A substitutional Bi impurity at the Y site (Bi_Y) in cubic Y2O3 [Ia-3] (charge +2, on the Y site with 6 O at 2.28 Å, atom: Bi with 6 O at 2.14 Å, part of the defect) was studied in r2SCAN ΔSCF (remark: such values missed their lab check, which had only other elements; the frozen core may make Bi's shifts too large), where its Bi 4f initial-state CLS vs. Bi_Y (q = 0) equals 1.29 eV.